DFT results

Within r2SCAN, K3SrCaY3Mn4O16 (Cm, No. 8) is found to have a shear modulus μ of 60 GPa and a Young's modulus (Y) of 154 GPa.
Within r2SCAN, Y$_{3}$Sc$_{3}$Ni$_{2}$ (Pmc2$_{1}$) is found to have a mean atomic volume of 23.5 Å³/atom.